Simulation summary

Task: estimate the DFT (PBE) result for alpha-NaOH ([010] axis strained uniaxially by -1.5%).
Answer: average strain perpendicular to the loading direction 0.100 %